{"formula": "Mn-Co-Ga compound Mn4Co5Ga", "sg": "P4/mmm", "xc": "r2SCAN", "unscreened plasma frequency [eV]": 3.13, "rms band velocity at the Fermi level [×10⁵ m/s]": 2.65, "bulk resistivity × electron mean free path [×10⁻¹⁶ Ω m²]": 15.6, "lowest plasma frequency ω_p [eV]": 0.30, "ħω_p (max) [eV]": 3.83, "ρλ product along the best axis [×10⁻¹⁶ Ω m²]": 10.4}
{"formula": "Ti8Sn4ON3", "sg": "P-3m1", "xc": "r2SCAN", "unscreened plasma frequency [eV]": 4.63, "rms band velocity at the Fermi level [×10⁵ m/s]": 3.99, "bulk resistivity × electron mean free path [×10⁻¹⁶ Ω m²]": 10.8, "lowest plasma frequency ω_p [eV]": 2.59, "ħω_p (max) [eV]": 5.37, "ρλ product along the best axis [×10⁻¹⁶ Ω m²]": 7.88}
{"formula": "scandium hafnium zirconium germanide (ScHfZr4Ge4)", "sg": "P4/m", "xc": "r2SCAN", "unscreened plasma frequency [eV]": 2.59, "rms band velocity at the Fermi level [×10⁵ m/s]": 2.79, "bulk resistivity × electron mean free path [×10⁻¹⁶ Ω m²]": 21.6, "lowest plasma frequency ω_p [eV]": 2.31, "ħω_p (max) [eV]": 3.06, "ρλ product along the best axis [×10⁻¹⁶ Ω m²]": 15.7}
{"formula": "Ca-Y-Zn compound CaY4Zn5", "sg": "P4/mmm", "xc": "r2SCAN", "unscreened plasma frequency [eV]": 3.70, "rms band velocity at the Fermi level [×10⁵ m/s]": 3.79, "bulk resistivity × electron mean free path [×10⁻¹⁶ Ω m²]": 15.5, "lowest plasma frequency ω_p [eV]": 3.29, "ħω_p (max) [eV]": 3.88, "ρλ product along the best axis [×10⁻¹⁶ Ω m²]": 13.8}
{"formula": "La-Cu-Au-Al compound La2CuAuAl6", "sg": "P4mm", "xc": "r2SCAN", "unscreened plasma frequency [eV]": 4.04, "rms band velocity at the Fermi level [×10⁵ m/s]": 7.04, "bulk resistivity × electron mean free path [×10⁻¹⁶ Ω m²]": 22.7, "lowest plasma frequency ω_p [eV]": 3.59, "ħω_p (max) [eV]": 4.25, "ρλ product along the best axis [×10⁻¹⁶ Ω m²]": 20.8}
{"formula": "Zr2PtGe", "sg": "P21/m", "xc": "r2SCAN", "unscreened plasma frequency [eV]": 3.62, "rms band velocity at the Fermi level [×10⁵ m/s]": 3.86, "bulk resistivity × electron mean free path [×10⁻¹⁶ Ω m²]": 15.5, "lowest plasma frequency ω_p [eV]": 2.88, "ħω_p (max) [eV]": 4.11, "ρλ product along the best axis [×10⁻¹⁶ Ω m²]": 12.2}
{"formula": "YRhGe3", "sg": "Pmn21", "xc": "r2SCAN", "unscreened plasma frequency [eV]": 2.25, "rms band velocity at the Fermi level [×10⁵ m/s]": 3.78, "bulk resistivity × electron mean free path [×10⁻¹⁶ Ω m²]": 41.2, "lowest plasma frequency ω_p [eV]": 1.72, "ħω_p (max) [eV]": 2.98, "ρλ product along the best axis [×10⁻¹⁶ Ω m²]": 25.4}
{"formula": "Mg2ZnAl", "sg": "Pmmm", "xc": "r2SCAN", "unscreened plasma frequency [eV]": 8.54, "rms band velocity at the Fermi level [×10⁵ m/s]": 12.3, "bulk resistivity × electron mean free path [×10⁻¹⁶ Ω m²]": 8.62, "lowest plasma frequency ω_p [eV]": 8.24, "ħω_p (max) [eV]": 8.71, "ρλ product along the best axis [×10⁻¹⁶ Ω m²]": 8.24}